First-principles data

CsKPdH6 in F-43m
functional: r2SCAN
B0: 14 GPa

HfCo6Zn5 in Cmmm, (010)-oriented surface, 6.1 Å thick film
functional: r2SCAN
remark: doubtful: it includes the strain energy of another functional's geometry
surface energy σ: 1.72 J m-2